Computed values

Calculations on a sheet of CoAsO4 (C2/m) (4 layers) with sX-LDA yield a calculated minimum direct band gap of 5.222 eV.

With MS-PBEl, we obtain for platinum on the gold site (next to 10 Au and 2 Cr) in CrAu8 (I4/mmm) (1 out of 24) an electronic density of states near the Fermi level (within about 0.4 eV) of 0.385 states/eV per atom, a DOS spin polarization near EF of 20.59 % and a maximum local spin moment of 3.834 μ_B.

With PBEsol+D3(BJ), we obtain for a (100)-oriented surface of KLi2As (Pmmn) (film 8.9 angstroms in thickness) a calculated bandgap energy of 0.8 eV.

Calculations on Mg2Y3Ag (P4/mmm) with r²SCAN yield a lattice constant a of 3.734 Å and a cell length c of 11.31 Å.

With r²SCAN, we obtain for phosphorus on the selenium site in Y6Te3Se2 (C2/m) (1 out of 6) an electronic density of states near the Fermi level (within about 0.4 eV) of 0.567 states/eV per atom.

With BEEF-vdW, we obtain for a sheet of UNI (P4/nmm) (1 layer) a formation energy from the elements of -1.4 eV/atom.

Calculations on RuRhNi2Al4 (P4/mmm) with HSE yield an electronic density of states near the Fermi level (within about 0.4 eV) of 0.314 states/eV per atom.

With HSE, we obtain for a (11-20) film of In2AuCoSb2 (about 9 Å thick (on the ordered crystal's own axes), with Ag for the outermost In) a calculated bandgap energy of 0.0 eV.

Calculations on a (010)-oriented surface of FrNa2Bi (Pmmn) (film 7.6 angstroms in thickness) with MS-B86bl yield an E_vac − E_VBM of 2.6 eV.

Calculations on Zr2AgAuZn4 (Amm2) with HSE yield a calculated bandgap energy of 0.0 eV.

With r²SCAN, we obtain for Ga5Ge (Cmmm) a lattice constant a of 4.783 Å, a unit cell dimension b of 11.77 Å, a cell length c of 3.871 Å, a crystal density of 6.422 g/cm3, an average distance from each atom to its closest neighbor of 2.753 Å and a minimum interatomic distance of 2.750 Å.

With GGA-PBEsol, we obtain for Hg2ZnTe3 (Cc) a volume of 32 Å³/atom.

Calculations on a neutral gallium vacancy in GaAlBi2 (R3m) (28-atom cell, μi = μi(pure element)) with WC (remark: doubtful: it includes the strain energy of another functional's geometry) yield a formation energy of 1.2 eV.

With TPSS, we obtain for CaLaCd2 (Fm-3m) an electronic density of states near the Fermi level (within about 0.4 eV) of 0.707 states/eV per atom.

With rev-vdW-DF2, we obtain for La8GeTe4S3 (R-3m) an electronic density of states near the Fermi level (within about 0.4 eV) of 0.418 states/eV per atom.

Calculations on GaAl2B2P2N3 (Cm) with TM (remark: doubtful: it includes the strain energy of another functional's geometry) yield a formation energy from the elements of -0.4 eV/atom.

With BEEF-vdW, we obtain for a (110) film of WCu4Al3 (about 8 Å thick, with Pt for the outermost Al) an electronic density of states near the Fermi level (within about 0.2 eV) of 0.482 states/eV per atom.

Calculations on WMo3C4 (Pmn2_1) with HISS yield a calculated bandgap energy of 0.0 eV.

Calculations on a (010)-oriented surface of Cs2SnZn2Te4 (C2/m) (film 4.5 angstroms in thickness) with GGA-PBEsol yield a surface energy of 0.2 J/m^2.

Calculations on SrMgC4 (C2/m) with RPA@r2SCAN (remark: doubtful: the cell and its end members may not have kept one structure) yield an energy of mixing ΔE_mix (reference states: MgC2 and SrC2, both in space group C2/m) of -4.336 meV atom⁻¹.

Calculations on a neutral gold-on-nickel antisite defect in ScNi2Au (P4/mmm) (32-atom cell, μi = μi(pure element)) with HSE (remark: doubtful: it includes the strain energy of another functional's geometry) yield a formation energy of 0.7 eV.

Calculations on a (110)-oriented surface of MoFe2Pt3 (P4/mmm) (film 3.8 angstroms in thickness) with DFT-LDA (remark: doubtful) yield an electronic density of states near the Fermi level (within about 0.2 eV) of 1.041 states/eV per atom.

Calculations on the (010) surface of CdSnAsSb (Cc) (13.4 Å film) with HLE16 yield a CBM depth below vacuum of 5.2 eV.

Calculations on a (110)-oriented surface of Fe4Co3Pd (I4_1/amd) (film 8.1 angstroms in thickness) with PET-OMat-S (machine-learned potential) yield a surface energy of 2.0 J/m^2.

Calculations on mercury on the silver site (6-fold site) in AgTeO3 (P2_1/m) (1 out of 8) with r²SCAN yield an energy of substitution of 0.9 eV.

With PET-OMat-S (machine-learned potential), we obtain for Ta3TiCu6Ga2 (Cm) an incompressibility of 137 GPa.

Calculations on a (010)-oriented surface of Hf2N2O (P2_1/m) (film 3.4 angstroms in thickness) with DFT-LDA yield a CBM depth below vacuum of 3.1 eV.

Calculations on ZrRh5Si (P4/mmm) with r²SCAN yield a lattice constant a of 3.969 Å and a cell length c of 6.627 Å.

With GGA-PBEsol, we obtain for sulfur on the fluorine site (site 2 of 3) in Ba2F5 (Ibam) (1 out of 20) (remark: doubtful: the average over energy may be far from the value at the Fermi level itself, and can even change the other way) an electronic density of states near the Fermi level (within about 0.4 eV) of 0.117 states/eV per atom.

With HSE, we obtain for YRu2BP (Cmcm) (remark: doubtful: it includes the strain energy of another functional's geometry) a formation energy from the elements of -0.9 eV/atom.

Calculations on LaRu2SiAs (I4mm) with r2SCAN+SOC yield a calculated bandgap energy of 0.0 eV.

Calculations on a (110)-oriented surface of Ba4SbBr5 (C2/m) (film 19.0 angstroms in thickness) with HSE yield an E_vac − E_VBM of 4.2 eV.